First-principles data

trigonal HfMoCN in P3m1, No. 156 / MACE-MPA-0 (machine-learned potential) / volume 11.3 Å³/atom
hexagonal GaP in P6<sub>3</sub>/mmc, No. 194 / optB88-vdW / shear modulus (Hill average) 19.02 GPa / Young's modulus (Hill average) 49.08 GPa / elastic constant C11 183.8 GPa / elastic constant C12 75.24 GPa / elastic constant C13 2.35 GPa; vs experimental value: GaP (F-43m): shear modulus 56.5 GPa, Young's modulus 142 GPa
rhombohedral MgCrPCl in R3m, No. 160 / PBE+D3(BJ) / density of states within about 0.2 eV of the Fermi level 0.356 states/eV per atom / mean Fermi velocity 2.633 10⁵ m/s / spin polarisation near the Fermi level 95.83 % / largest spin moment on one atom 3.581 μB
trigonal Mo<sub>2</sub>Ru<sub>2</sub>CN<sub>3</sub> in P3m1, No. 156, at a pressure of 8 GPa / LAK / density of states within about 0.2 eV of the Fermi level 0.782 states/eV per atom
monoclinic Bi<sub>2</sub>ScFeO<sub>6</sub> in Cm, No. 8 / GGA-PBE / density 6.912 g/cm³ / mean distance to the nearest neighbour 2.000 Å / lattice constant a 6.371 Å / lattice constant b 5.936 Å / lattice constant c 7.813 Å / β of the conventional cell 91.56 °
monoclinic FeGeSiO<sub>6</sub> in P2, No. 3 / GGA-PBEsol / largest spin moment on one atom 3.010 μB
Ni3Zn2Al in P4/mmm, -2.4% uniaxial strain along [110] / GGA-PBE / density of states within about 0.2 eV of the Fermi level 0.440 states/eV per atom / energy relative to the unstrained cell 1.385 meV/atom / uniaxial stress, positive in tension -1.567 GPa
wurtzite SiGe in P63mc, at 4 GPa / GFN1-xTB (tight binding) / enthalpy relative to the zinc blende structure 12.92 meV/atom
trigonal EuGeP<sub>2</sub> in P3m1, No. 156 / GGA-PBEsol / volume 26.3 Å³/atom
orthorhombic TiS<sub>2</sub> in Pca2<sub>1</sub>, No. 29 / HSE / theoretical smallest direct gap 1.296 eV
cubic Bi<sub>3</sub>AlN<sub>4</sub> in P-43m, No. 215 / GGA-PBE / density 8.110 g/cm³ / mean distance to the nearest neighbour 2.118 Å / lattice constant a 5.258 Å / mean distance from the Bi site to its 4 nearest neighbours 2.408 Å
orthorhombic ordered Sn<sub>0.3</sub>Ge<sub>0.3</sub>Si<sub>0.4</sub> in Imm2, No. 44, +1.5% [010] uniaxial strain / GGA-PBE / density of states within about 0.2 eV of the Fermi level 0.106 states/eV per atom / energy relative to the unstrained cell 1.501 meV/atom / uniaxial stress, positive in tension 1.188 GPa